Calculated properties

compound	symmetry	functional	mean electron mass [electron masses]
CsCaBiO3	P21/m	r²SCAN+rVV10	1.90
Pd2AuF11	Ibam	r²SCAN+rVV10	9.00
C6H6KNaO7	P-1	r²SCAN+rVV10	13.00
RbInZrF6	P-31c	DFT (r2SCAN)	0.67
silver metavanadate (AgVO3)	P21/m	DFT (r2SCAN)	1.60
Mg2ZnCrN4	I-42m	DFT (r2SCAN)	0.93
CsNd2CuS4	Cmcm	r²SCAN+rVV10	0.62
BaIn4Se7	Pmn21	r²SCAN+rVV10	0.21
Pb2Mg(BO3)2	C2/m	DFT (r2SCAN)	0.52
MgZnSi2O6	C2/c	DFT (r2SCAN)	0.48
C7H4O2SZn	C2/c	r²SCAN+rVV10	2.40
Cs2LiRuI6	P-3m1	r²SCAN+rVV10	7.50
CsScCrCl6	C2	r²SCAN+U+rVV10	23.00
scandium vanadate (ScVO4)	P2/c	DFT (r2SCAN)	4.10
MnGe2F6	C2/c	r²SCAN+U	1.40
Na2CoV2O4F6·2H2O	P21/c	r²SCAN+U	7.10
Sr12Bi4PN3	Im-3m	r²SCAN+rVV10	0.31
Ba2Cu2FeF12	P-1	r²SCAN+U	16.00
Mn3V2O8	I-4	r²SCAN+U	25.00
CsSn	P-43n	DFT (r2SCAN)	2.50
Cs2H2F	C2/m	r²SCAN+rVV10	0.60
CaMg7Si8O24	P1	DFT (r2SCAN)	0.45
TlNbWO6	Imma	DFT (r2SCAN)	1.10
RbIn2AcCl6	R3	r²SCAN+rVV10	1.70